First-principles data

When the reaction (O)2Sn(NMe2)2* + H2O → (O)2Sn(NMe2)(OH)* + HNMe2 (co-reactant's ligand exchange; following O-H* + Sn(NMe2)4 → O-Sn(NMe2)3* + HNMe2 and then O-H* + O-Sn(NMe2)3* → (O)2Sn(NMe2)2* + HNMe2; the grafted Sn is bonded to two O of the surface) on OH-covered a-SiO₂ with 4.1 OH sites per nm² (simulation cell of area 1.45 nm²) is calculated with transition-state theory on rev-vdW-DF2//r²SCAN+rVV10 (remark: r2SCAN+rVV10 missed its lab check on barriers; one patch of a glass that a learned potential made; the products lie above the transition state), the log10 k for the surface reaction of the adsorbed reactant (k in s⁻¹, 300 °C) is 9.7 and the log10 k for the surface reaction of the adsorbed reactant (k in s⁻¹, 400 °C) is 10.2.